Calculations on BaGa₂Br₈ (P2/c) with r2SCAN+rVV10 yield an electric field gradient Vzz at Ba of 4.11 ×10²¹ V/m², an EFG asymmetry parameter η at the Ba site of 0.80, a size of the Ba NMR quadrupolar coupling CQ of 23.5 MHz, a highest-frequency Ba NQR line of 12.9 MHz, an electric field gradient Vzz at Ga of -0.77 ×10²¹ V/m² and an EFG asymmetry parameter η at the Ga site of 0.77.
With r2SCAN, we obtain for RbTlMgF6 (Imma) an electric field gradient Vzz at Rb of -1.79 ×10²¹ V/m², an EFG asymmetry parameter η at the Rb site of 0.91, a size of the Rb NMR quadrupolar coupling CQ of 5.79 MHz, a highest-frequency Rb NQR line of 3.27 MHz, an electric field gradient Vzz at Tl of -16.0 ×10²¹ V/m² and an EFG asymmetry parameter η at the Tl site of 0.41.
With r2SCAN+rVV10, we obtain for C₇H₁₁MnN₂O₄P (P2₁) an electric field gradient Vzz at Mn of 4.29 ×10²¹ V/m², an EFG asymmetry parameter η at the Mn site of 0.25, a size of the Mn NMR quadrupolar coupling CQ of 34.2 MHz, a highest-frequency Mn NQR line of 10.2 MHz, an electric field gradient Vzz at P of 0.48 ×10²¹ V/m² and an EFG asymmetry parameter η at the P site of 0.46.
With r2SCAN+U+rVV10, we obtain for Cu2AuCl6 (C2/c) an electric field gradient Vzz at Cu of 3.99 ×10²¹ V/m², an EFG asymmetry parameter η at the Cu site of 0.71, a size of the Cu NMR quadrupolar coupling CQ of 21.2 MHz and a highest-frequency Cu NQR line of 11.5 MHz.
Calculations on Ra₂LuRuO₆ (Fm3̄m) with r2SCAN yield an electric field gradient Vzz at Ra of 0.59 ×10²¹ V/m², an EFG asymmetry parameter η at the Ra site of 0.00, an electric field gradient Vzz at Lu of -0.047 ×10²¹ V/m², an EFG asymmetry parameter η at the Lu site of 0.00, a size of the Lu NMR quadrupolar coupling CQ of 3.97 MHz and a highest-frequency Lu NQR line of 0.851 MHz.
Calculations on LaRu₂Si₂ (I4/mmm) with r2SCAN yield an electric field gradient Vzz at La of -19.7 ×10²¹ V/m², an EFG asymmetry parameter η at the La site of 0.00, a size of the La NMR quadrupolar coupling CQ of 98.3 MHz, a highest-frequency La NQR line of 21.1 MHz, an electric field gradient Vzz at Ru of 5.79 ×10²¹ V/m² and an EFG asymmetry parameter η at the Ru site of 0.00.
Calculations on ScPt₂Al₄ (Pnma) with r2SCAN yield an electric field gradient Vzz at Sc of 2.84 ×10²¹ V/m², an EFG asymmetry parameter η at the Sc site of 0.23, a size of the Sc NMR quadrupolar coupling CQ of 15.1 MHz and a highest-frequency Sc NQR line of 3.21 MHz.
With r2SCAN+U, we obtain for Ba₂PuO₅ (C2/c) an electric field gradient Vzz at Ba of 10.9 ×10²¹ V/m², an EFG asymmetry parameter η at the Ba site of 0.47, a size of the Ba NMR quadrupolar coupling CQ of 61.9 MHz and a highest-frequency Ba NQR line of 32.1 MHz.
With r2SCAN+rVV10, we obtain for C₂₈H₃₆S₂ (P1̄) an electric field gradient Vzz at S of 17.2 ×10²¹ V/m², an EFG asymmetry parameter η at the S site of 0.73, a size of the S NMR quadrupolar coupling CQ of 28.9 MHz and a highest-frequency S NQR line of 15.7 MHz.
With r2SCAN, we obtain for ScIrAl (P6̄2m) an electric field gradient Vzz at Sc of -1.08 ×10²¹ V/m², an EFG asymmetry parameter η at the Sc site of 0.30, a size of the Sc NMR quadrupolar coupling CQ of 5.75 MHz, a highest-frequency Sc NQR line of 1.22 MHz, an electric field gradient Vzz at Al of -0.91 ×10²¹ V/m² and an EFG asymmetry parameter η at the Al site of 0.80.
With r2SCAN+rVV10, we obtain for CsTlPo₂ (I4/mcm) an electric field gradient Vzz at Po of -108 ×10²¹ V/m² and an EFG asymmetry parameter η at the Po site of 0.29.
With r2SCAN+rVV10, we obtain for Tl2BeSnTe4 (I-42m) an electric field gradient Vzz at Sn of -1.19 ×10²¹ V/m², an EFG asymmetry parameter η at the Sn site of 0.00, an electric field gradient Vzz at Te of 42.1 ×10²¹ V/m² and an EFG asymmetry parameter η at the Te site of 0.21.
Calculations on Sr₂InMoO₆ (I4/mmm) with r2SCAN+U yield an electric field gradient Vzz at Sr of -1.98 ×10²¹ V/m², an EFG asymmetry parameter η at the Sr site of 0.00, a size of the Sr NMR quadrupolar coupling CQ of 14.6 MHz, a highest-frequency Sr NQR line of 2.43 MHz, an electric field gradient Vzz at In of 3.05 ×10²¹ V/m² and an EFG asymmetry parameter η at the In site of 0.00.
Calculations on C12H12CrO6 (R3) with r2SCAN+rVV10 yield an electric field gradient Vzz at Cr of 4.08 ×10²¹ V/m², an EFG asymmetry parameter η at the Cr site of 0.00, a size of the Cr NMR quadrupolar coupling CQ of 14.8 MHz and a highest-frequency Cr NQR line of 7.40 MHz.
Calculations on EuB₆ (Pm3̄m) with r2SCAN yield an electric field gradient Vzz at B of -1.16 ×10²¹ V/m², an EFG asymmetry parameter η at the B site of 0.00, a size of the B NMR quadrupolar coupling CQ of 1.13 MHz and a highest-frequency B NQR line of 0.567 MHz.
Calculations on Y₅Al₂As (I4/mcm) with r2SCAN yield an electric field gradient Vzz at Al of -1.72 ×10²¹ V/m², an EFG asymmetry parameter η at the Al site of 0.17, a size of the Al NMR quadrupolar coupling CQ of 6.10 MHz, a highest-frequency Al NQR line of 1.82 MHz, an electric field gradient Vzz at As of -5.93 ×10²¹ V/m² and an EFG asymmetry parameter η at the As site of 0.00.
Calculations on PdGeSb (P2₁/c) with r2SCAN yield an electric field gradient Vzz at Pd of 2.57 ×10²¹ V/m², an EFG asymmetry parameter η at the Pd site of 0.67, a size of the Pd NMR quadrupolar coupling CQ of 41.1 MHz, a highest-frequency Pd NQR line of 11.5 MHz, an electric field gradient Vzz at Ge of 12.3 ×10²¹ V/m² and an EFG asymmetry parameter η at the Ge site of 0.80.
Calculations on AgAu₄ (Immm) with r2SCAN yield an electric field gradient Vzz at Ag of 2.58 ×10²¹ V/m² and an EFG asymmetry parameter η at the Ag site of 0.41.
Calculations on C₅H₁₁F₄N₂P (P1̄) with r2SCAN+rVV10 yield an electric field gradient Vzz at P of -11.9 ×10²¹ V/m² and an EFG asymmetry parameter η at the P site of 0.01.
Calculations on Y₂Ru₃Si (R3̄m) with r2SCAN yield an electric field gradient Vzz at Y of 1.38 ×10²¹ V/m², an EFG asymmetry parameter η at the Y site of 0.00, an electric field gradient Vzz at Ru of -9.00 ×10²¹ V/m², an EFG asymmetry parameter η at the Ru site of 0.77, a size of the Ru NMR quadrupolar coupling CQ of 100 MHz and a highest-frequency Ru NQR line of 27.5 MHz.
Calculations on RbCa2PuCl8 (P2/m) with r2SCAN+U yield an electric field gradient Vzz at Rb of -2.24 ×10²¹ V/m², an EFG asymmetry parameter η at the Rb site of 0.87, a size of the Rb NMR quadrupolar coupling CQ of 7.21 MHz, a highest-frequency Rb NQR line of 4.04 MHz, an electric field gradient Vzz at Ca of 1.44 ×10²¹ V/m² and an EFG asymmetry parameter η at the Ca site of 0.57.
With r2SCAN, we obtain for NiSn (P6/mmm) an electric field gradient Vzz at Ni of -3.41 ×10²¹ V/m², an EFG asymmetry parameter η at the Ni site of 0.42, a size of the Ni NMR quadrupolar coupling CQ of 13.3 MHz and a highest-frequency Ni NQR line of 6.86 MHz.
With r2SCAN, we obtain for MgTi (Cmme) an electric field gradient Vzz at Mg of -0.89 ×10²¹ V/m², an EFG asymmetry parameter η at the Mg site of 0.04, a size of the Mg NMR quadrupolar coupling CQ of 4.29 MHz, a highest-frequency Mg NQR line of 1.29 MHz, an electric field gradient Vzz at Ti of -0.62 ×10²¹ V/m² and an EFG asymmetry parameter η at the Ti site of 0.19.
With r2SCAN, we obtain for Ca2Ru2B2C (C2/m) an electric field gradient Vzz at Ca of -1.48 ×10²¹ V/m², an EFG asymmetry parameter η at the Ca site of 0.18, a size of the Ca NMR quadrupolar coupling CQ of 1.46 MHz, a highest-frequency Ca NQR line of 0.311 MHz, an electric field gradient Vzz at Ru of 9.21 ×10²¹ V/m² and an EFG asymmetry parameter η at the Ru site of 0.06.